aqueous [HfCl3(H2O)4]⁺ (pentagonal bipyramidal, singlet) was studied in B3LYP-D4/C-PCM with no outer waters, where its min. bond length (Hf-Cl) equals 2.449 Å, its longest bonded Hf–Cl distance equals 2.486 Å, its length of the shortest Hf–OH₂ bond equals 2.221 Å and its d_max(Hf–OH2) equals 2.285 Å.